Simulation summary

Ru(dmbd)(CO)3 adsorbed on Ru(0001) precovered with 7.5 O per nm², 1.59 nm² cell, dmbd: 2,3-dimethylbutadiene
functional: rev-vdW-DF2
remark: an adsorbed state may be short-lived
longest C-O bond length within the adsorbate: 1.24 Å

Al(acetylacetonato)(CH3) on a (111)-oriented Rh substrate, acac: acetylacetonate
functional: rev-vdW-DF2
longest C-O bond length within the adsorbate: 1.40 Å

Ti(CH3CH(CH3)OH)(CH3CH(CH3)O)(NH) adsorbed on N/Ti-terminated TiN(100)
functional: rev-vdW-DF2
remark: some starts fell apart, so it may be short-lived
longest C-O bond length within the adsorbate: 1.47 Å
Ti-N bond length within the adsorbate: 1.88 Å

Zn(C2H5)(acac)/Co(0001) adsorption system, acac: acetylacetonate
functional: rev-vdW-DF2
remark: a bond is so stretched that an adsorbate may be little more than its pieces; some starts fell apart, so it may be short-lived
longest C-O bond length within the adsorbate: 1.36 Å
C-H bond length within the adsorbate: 1.15 Å

Al(CH3CH(CH2)CH3)2(acac) adsorbed on Al/Ni-terminated NiAl(110), acac: acetylacetonate
functional: rev-vdW-DF2
longest C-O bond length within the adsorbate: 1.47 Å